First-principles data

| compound | system | theory | remark | result |
|---|---|---|---|---|
| pristine TiN(100) | Si2Cl6 adsorbed on a full inhibitor layer of aniline (bound by aniline → C6H6N* + ½ H2; 4.5 per nm²), 1.78 nm² surface unit cell | r²SCAN+rVV10 | its electronic state is in doubt | nearest-neighbour distance from the molecule's Cl to inhibitor H 2.83 Å; h(Si) of the precursor above the uppermost heavy atom of the unperturbed layer 3.8 Å; q_Bader of the adsorbed molecule 0.00 e |
| bare Cu(111) | reaction C4H3S* + H2 → thiophene + H* at a full inhibitor layer of thiophene (bound by thiophene → C4H3S* + ½ H2; 4.7 per nm²), 1.48 nm² cell, gas at 10 Pa | transition-state theory on optB88-vdW//r²SCAN+rVV10 | r2SCAN+rVV10 missed its lab check on layers' densities and losses | Arrhenius activation energy of the surface reaction starting from the adsorbed state at 250 °C 1.15 eV; log10 of the forward rate constant from the adsorbed state (s⁻¹) at 250 °C -1.3; common logarithm of the rate coefficient for the reverse process (per second) at 250 °C -4.8; Arrhenius-form activation energy for release of the gaseous product from the surface at 250 °C 0.66 eV; log10 of the desorption rate constant of the gaseous product in s⁻¹ at 250 °C 9.3; log10 of the reactive sticking coefficient at 250 °C -13.7 |
| a-Si3N4 with an areal density of 4.3 per nm² for NH2 and 4.3 per nm² for NH | reaction N-H* + Ru(EtCp)2 → N-Ru(EtCp)* + EtCpH (Ru(EtCp)2 = bis(ethylcyclopentadienyl)ruthenium) at a full inhibitor layer of (3-aminopropyl)triethoxysilane (bound by APTES → SiC9H22NO3* + H*; 1.7 per nm²), in-plane cell area 1.16 nm², pressure of the gas 10 Pa | transition-state theory on HSE06-D3(BJ)//r²SCAN+rVV10 | not checked against measurements; an unconfirmed saddle; its edge-sharing tetrahedra may be unusually reactive; one patch of a glass that a learned potential made; the reference layer relaxed to a lower form; the slab has a lower form; with estimated vibrations | Arrhenius activation energy of the surface reaction starting from the adsorbed state at 250 °C 2.85 eV; log10 of the forward rate constant from the adsorbed state (s⁻¹) at 250 °C -14.5; common logarithm of the rate coefficient for the reverse process (per second) at 250 °C 11.0; log10 of the reactive sticking coefficient at 250 °C -25.1 |
| bare W(110) | reaction CoCp2 → C10H9Co* + H* (by C-H scission; CoCp2 = bis(cyclopentadienyl)cobalt), 1.13 nm² cell, gas at 10 Pa | transition-state theory on rev-vdW-DF2//r²SCAN+rVV10 | this method missed its lab check on sticking probabilities; the adsorbed molecule has a nearly broken bond | log10 of the net rate per site in s⁻¹ at 150 °C, ignoring competing reactions 4.3; log10 of the net rate per site in s⁻¹ at 250 °C, ignoring competing reactions 4.2; log10 of the net rate per site in s⁻¹ at 350 °C, ignoring competing reactions 4.2; log10 of the net rate per site in s⁻¹ at 450 °C, ignoring competing reactions 4.2 |
| bare C54 TiSi2(001) surface | MoO2Cl2 adsorbed on a full inhibitor layer of bis(dimethylamino)dimethylsilane (bound by SiMe2(NMe2)2 → SiC4H12N* + C2H6N*; 1.3 per nm²), 1.57 nm² surface unit cell | r²SCAN+rVV10 | not checked against measurements; includes a rearrangement of the surface; the slab has a lower form | energy of molecular adsorption, with negative values meaning bound -4.98 eV |
| Al2O3 (amorphous, 7.2 surface F per nm²) | reaction F* + HfCl4 → Cl* + HfFCl3 at a full inhibitor layer of aniline (bound by aniline → aniline*; 0.9 per nm²), 1.11 nm² surface unit cell | optB88-vdW//r²SCAN+rVV10 | not checked against measurements; one patch of a glass that a learned potential made; the slab has a lower form | ETS relative to the separated reactants -1.11 eV; surface reaction barrier starting from the adsorbed state 0.25 eV; transition-state energy difference between the inhibited and uninhibited surfaces (inhibited − uninhibited, each at its best site) -0.40 eV; reaction energy from the separated reactants to the separated products 0.00 eV |
| Si(100)-(2×1), with one H on each dimer atom | reaction Si-H* + MoOCl4 → Si-Cl* + MoHOCl3, 1.18 nm² cell, gas at 10 Pa | transition-state theory on HSE06-D3(BJ)//r²SCAN+rVV10 | r2SCAN+rVV10 missed its lab check on sticking probabilities; an electron probably moves on adsorption; its electronic state is in doubt | log10 of the net rate per site in s⁻¹ at 150 °C, ignoring competing reactions 0.3; log10 of the net rate per site in s⁻¹ at 250 °C, ignoring competing reactions 0.2; log10 of the net rate per site in s⁻¹ at 350 °C, ignoring competing reactions 0.1; log10 of the net rate per site in s⁻¹ at 450 °C, ignoring competing reactions 0.0 |
| amorphous MoO3 with 4.1 OH/nm² (model of the native oxide on Mo) | reaction [C6H6N]* + Ru(EtCp)2 → EtCp* + [C6H6N]Ru(EtCp) (Ru(EtCp)2 = bis(ethylcyclopentadienyl)ruthenium) at a full inhibitor layer of aniline (bound by aniline + OH* → C6H6N* + H2O; 2.7 per nm²), 1.46 nm² surface unit cell | HSE06-D3(BJ)//r²SCAN+rVV10 | not checked against measurements; a structure isn't fully relaxed; from a constrained structure, not a true saddle; one patch of a glass that a learned potential made | ETS relative to the separated reactants 1.17 eV; surface reaction barrier starting from the adsorbed state 2.21 eV |